Calculations on monoclinic KHfO3 in C2/m with HSE06 hybrid DFT yield a lowest zone-center optical phonon frequency (negative if imaginary) of 93.56 cm^-1.
Calculations on trigonal HfZrS2Te2 in P-3m1 (biaxially strained by +1.5% in the (0001) plane) with rVV10 yield a lowest zone-center optical phonon frequency (negative if imaginary) of 25.07 cm^-1.
With DFT (PBEsol), we obtain for In3GaPSb3 in Pm (+4.5% shear strain between [001] and [010]) a lowest zone-center optical phonon frequency (negative if imaginary) of 25.45 cm^-1.
Calculations on BaZnAgGe2 in I-4m2 with PET-OMAD-S (machine-learned potential) yield a lowest zone-center optical phonon frequency (negative if imaginary) of 30.66 cm^-1.
Calculations on rhombohedral ordered In0.125Ga0.875Sb in R3m with r2SCAN meta-GGA yield a lowest zone-center optical phonon frequency (negative if imaginary) of 23.41 cm^-1, an isotropic average of the lattice thermal conductivity tensor at 300 K of 17.03 W m⁻¹ K⁻¹, a lattice contribution to the thermal conductivity normal to the c axis at 300 K of 19.18 W m⁻¹ K⁻¹, a c-axis lattice thermal conductivity at 300 K of 12.73 W m⁻¹ K⁻¹ and an isotopically pure lattice thermal conductivity κ_pure at 300 K, averaged over x, y and z of 17.31 W m⁻¹ K⁻¹. Experiment gives In0.125Ga0.875Sb (alloy, F-43m) a thermal conductivity of 0.08 W/(cm K) (polycrystal, 300 K).
With PET-OMat-S (machine-learned potential), we obtain for cubic TiPd7 in Fm-3m (biaxially strained by -1.5% in the (001) plane) a lowest zone-center optical phonon frequency (negative if imaginary) of 15.72 cm^-1.
Calculations on tetragonal ordered Mg0.8Zn0.2S in I-4m2 with SevenNet-0 (machine-learned potential) yield a lowest zone-center optical phonon frequency (negative if imaginary) of 72.21 cm^-1.
With r²SCAN+D3(BJ), we obtain for Ba2LaNbO6 in C2/m (+2% uniaxial strain along [010], other dimensions held) a lowest zone-center optical phonon frequency (negative if imaginary) of 49.75 cm^-1, a mean electronic dielectric constant ε_∞ of 4.480 and a mean long-wavelength refractive index of 2.116.
With GFN1-xTB (tight binding), we obtain for tetragonal ordered In0.2Ga0.8As in I-4 a lowest zone-center optical phonon frequency (negative if imaginary) of 62.30 cm^-1.
Calculations on TaAuCu in P-6m2 with HSE06 hybrid DFT yield a lowest zone-center optical phonon frequency (negative if imaginary) of 72.50 cm^-1.
Calculations on Al3As2Sb in Imm2 with DFT (PBEsol) yield a lowest zone-center optical phonon frequency (negative if imaginary) of 71.55 cm^-1.
Calculations on tetragonal ordered HgSe0.25Te0.75 in I-42m (keeping the Cd4SeTe3 lattice) with DFT (PBEsol) yield a lowest zone-center optical phonon frequency (negative if imaginary) of 16.04 cm^-1.
With r2SCAN meta-GGA, we obtain for cubic K2HfTeO6 in Fm-3m (under uniaxial strain of -2.4% in the [001] direction) a lowest zone-center optical phonon frequency (negative if imaginary) of 124.6 cm^-1, a mean electronic dielectric constant ε_∞ of 3.826, a mean long-wavelength refractive index of 1.956 and a birefringence (n_e − n_o) of -0.009.
Calculations on monoclinic BiSb3S6 in Pm with rVV10 yield a lowest zone-center optical phonon frequency (negative if imaginary) of 46.45 cm^-1.
With rVV10, we obtain for monoclinic WMo2STe3Se2 in Cm ((001) biaxial strain, ε_∥ = +3%, ε_⊥ = 0) a lowest zone-center optical phonon frequency (negative if imaginary) of 70.45 cm^-1.
With DFT (PBEsol), we obtain for tetragonal Sr2BeN2 in I4/mmm a lowest zone-center optical phonon frequency (negative if imaginary) of 108.8 cm^-1, an isotropic average of the lattice thermal conductivity tensor at 300 K of 7.705 W m⁻¹ K⁻¹, a lattice contribution to the thermal conductivity normal to the c axis at 300 K of 7.854 W m⁻¹ K⁻¹, a c-axis lattice thermal conductivity at 300 K of 7.408 W m⁻¹ K⁻¹ and an isotopically pure lattice thermal conductivity κ_pure at 300 K, averaged over x, y and z of 7.728 W m⁻¹ K⁻¹.